DFT results

ordered Mg₀.₅Zn₀.₅Se (P4̄m2, #115), zirconium replacing magnesium (Zr_Mg), chemically ordered alloy
functional: hybrid DFT (HSE06)
zero-phonon line energy E_ZPL for capture of a hole by the defect with charge +1: 1.53 eV
reorganisation energy λ for hole capture by a centre of charge +1: 0.40 eV
mean phonon energy ħω for hole capture at q = +1: 26 meV
lower bound on the HR factor for hole capture at charge +1: 15.3
classical hole capture barrier (q = +1): 0.80 eV
emission peak energy for radiative hole capture in charge state +1: 1.13 eV

an interstitial H2 molecule in amorphous In-Ga oxide (In:Ga = 1:2), mean over sites beside voids
functional: DFT (r2SCAN)
remark: a learned potential made the glass; not checked against measurements
minimum Ea for one intersite jump of H₂ (q = 0): 0.93 eV

wurtzite AlN (P6₃mc, #186), scandium-zirconium pair (Sc_Al–Zr_Al), charge 0, spin 1/2, about C1 symmetry, nucleus: Al with 4 N at 1.86 to 1.91 Å, 3.08 Å from the atom with the most spin
functional: hybrid DFT (HSE06)
remark: the isotropic part lacks core polarization
aluminum-27 A-tensor principal value closest to zero: 4.92 MHz
intermediate-magnitude principal value of the ²⁷Al hyperfine tensor: -7.01 MHz
²⁷Al principal hyperfine constant Aii (largest in magnitude): -7.17 MHz

low-cristobalite SiO₂(101) (single-silanol coverage: 4.9 nm⁻²), band of the O-H stretch of weakly hydrogen-bonded OH bonded to Si and Y (one mode per cell) at the reacting site after the step Y-O-H* + HfCl4 → Y-O-HfCl3* + HCl (earlier: YCp3 binds at O-H and loses Cp as CpH, then H2O replaces the grafted group's Cp with OH, releasing CpH (twice)), cell area 1.6 nm²
functional: r²SCAN+rVV10
remark: one OH had gained or lost an atom beforehand, which the equation doesn't show; the product may have lower forms
bond length averaged over the stretching bonds: 0.970 angstrom
bond-parallel Cartesian force constant k∥ between the two bonded atoms: 45.1 eV/Å²
H···Cl hydrogen-bond length: 2.35 angstrom

clean (111) surface of iridium, C atom (in C11H10Co2O5; bonded to O and Co; one of 3 alike) of the adsorbed product of the step CCTBA → CO* + C11H10Co2O5* (CCTBA dissociates at its Co-C bond), coverage = 0.98/nm2
functional: PBEsol ΔSCF on r²SCAN+rVV10 geometries
remark: not checked against measurements; the product may have lower forms; a charge-transfer final state, so the main line may lie higher
core-level C 1s binding-energy shift (relative to C bonded to O and Co in gaseous CCTBA, a mean over 6 such atoms, after adding the adsorbate-free surface's work function): -1.37 eV

clean monoclinic HfO₂(001) slab, surface O atom (bonded to 2 Hf, and to Si of the adsorbate; 0.1 Å below the adsorbate-free surface's top heavy atom; one of 2 alike) beside reacted trisilylamine (split into H8NSi3 (on Hf and O) and H (on Hf)), coverage = 0.95/nm2
functional: HSE06 ΔSCF on r²SCAN+rVV10 geometries
remark: its lab check passed, but had no case like this; the surface is metastable, as it has a lower form; other products may be lower
EB(O 1s) (adsorbate-free surface E_vac = 0, calibrated to one experimental line): 536.56 eV
O 1s relative binding energy (substrate line set to zero): 0.52 eV

GaN (P63mc) with Sn on 2.78% of the N sites (1.2×10²¹ cm⁻³), periodic array of neutral dopants, at the undoped r2SCAN lattice, no spin-orbit coupling
functional: TASK on r²SCAN geometries
remark: not checked against measurements
hole–dopant coupling strength (RMS matrix element × cell volume, Δk = 0.61 Å⁻¹, 0.17 eV from the VBM): 62 eV Å³

rearranged bare (0001)-oriented beta-Si₃N₄ surface that has adsorbed 2.7 × 10¹⁴ HF molecules/cm², 1.50 nm² surface cell
functional: r²SCAN+rVV10
remark: a rebuilt layer, which a real surface needn't reach
avg. Bader partial charge, added H on 1 N: 0.42 e
mean H-N bond length for added H bonded to 1 N: 1.011 angstrom

Si1 Ti1 (Pnma, #62), vanadium replacing silicon
functional: DFT (r2SCAN)
remark: not checked against measurements
heat of solution of vanadium (references: bulk V and bulk Si): 2.55 eV

reaction MoCp(CO)2(NO)* + O* → MoCp(CO)(NO)* + CO2* on Mo(110) precovered with 4.6 O per nm², surface cell area 1.75 nm²
functional: r²SCAN+rVV10//rev-vdW-DF2
remark: the same calculation in rev-vdW-DF2 missed its lab check on clean surfaces' barriers; the barrier may be too high, as the path starts above the reactants' lowest state
activation energy relative to the separately adsorbed reactants: 3.26 eV

HF-induced Si–C bond scission in Si(CH₃)(OH)₂–CH₃ (low-k OSG cluster model) in water, 3 additional explicit waters, 1 M etchant, alternative (not the lowest) path, dissociative mechanism
functional: ωB97M-V/SMD//B3LYP-D4
remark: this method missed its lab check; rough, as a constrained structure stands in for a saddle
Gibbs free energy of activation ΔG‡ at 25 °C for the greatest climb from the reactants or any previously reached minimum: 166.5 kJ mol⁻¹

cation-terminated In₀.₅Ga₀.₅As(001)/Al₂O₃ heterostructure, In atom (bonded to 1 O at 2.37 Å, 2 As at 2.77 to 2.79 Å and 1 Al at 2.79 Å; 1.4 Å from the defect's centre; 0.1 Å into the amorphous Al2O3 from the interface) at an O vacancy (charge 0; 0.8 Å into the amorphous Al2O3 from the interface) in a stack
functional: PBEsol ΔSCF on HSE06 geometries
remark: atoms' shifts narrowly missed their lab check; one small model of the interface; the alloy is an ordered stand-in; atoms move off their sites
change in the same atom's In 3d binding energy on introducing the defect: -0.40 eV
In 3d chemical shift due to initial-state effects, relative to the same atom in the defect-free system: -0.41 eV
final-state (screening) contribution to the In 3d binding energy shift relative to the same atom in the defect-free structure: 0.01 eV

the aqueous cleavage of the Si-N bond of SiF3-N(SiH3)2 (a cluster model of silicon nitride) by H3PO4, 6 further explicit waters, etchant at 1 mol/L, associative path
functional: LC-ωPBE-D3(BJ)/SMD//B3LYP-D4
remark: this method missed its lab check
Gibbs free energy of association of the separated reactants into the reactant complex at 25 °C: 29.5 kJ mol⁻¹
Gibbs energy of activation for TS1 measured from the separated reactants (Si-O formation and H transfer, 25 °C): 32.4 kJ mol⁻¹
free-energy difference at 25 °C (first intermediate, an adduct, minus separated reactants): 0.8 kJ mol⁻¹
TS2 free energy referenced to the free reactants (H-transfer step, T = 25 °C): 31.3 kJ mol⁻¹
second-intermediate free energy referenced to the free reactants (adduct, 25 °C): 6.7 kJ mol⁻¹
relative Gibbs energy of TS3 (Si-N scission, 25 °C, separated reactants = 0): 30.4 kJ mol⁻¹

bare MgO(100) slab, one impact of a neutral 50 eV Ar atom, incident along the normal, on a line that passes 0.62 Å from O at the top and 1.48 Å from Mg at the top, slab at 0 K
functional: r²SCAN molecular dynamics
remark: one trajectory, not a mean
Ar projectile depth at deepest penetration (from the topmost host atom, positive downward): 1.23 angstrom
smallest projectile–Mg internuclear distance during the collision: 1.66 angstrom
smallest projectile–O internuclear distance during the collision: 1.45 angstrom
maximum Mg recoil energy in the slab: 6.51 eV
maximum O recoil energy in the slab: 13.00 eV

α-quartz GeO₂, aluminum replacing germanium (Al_Ge), charge 0, spin 1/2, about C1 symmetry, nucleus: O with 1 Ge at 1.82 Å and 1 Al at 1.87 Å, with the most spin
functional: r²SCAN on HSE06 geometries
remark: HSE06, which gave the structure, may spread the hole too far
¹⁷O CQ: -9.47 MHz
spin-up minus spin-down electron count in the atom's Voronoi cell: 0.677 electrons

monoclinic Ga₂O₃, sulfur-zinc pair (S_O–Zn_Ga), energetically preferred configuration in each charge state
functional: hybrid DFT (HSE06)
remark: not checked against measurements
ΔV_rel (q = +3, EF = EV): 20.1 Å^3
relaxation volume in charge state +3 with the Fermi level at the conduction band minimum: 42.3 Å^3
rate of change of the formation energy with equibiaxial tensile strain in (001), charge +3, Fermi level at the top of the valence band: -117 meV/%
formation energy change per unit tensile strain under [100] uniaxial stress, q = +3, EF at the valence band maximum: 73 meV/%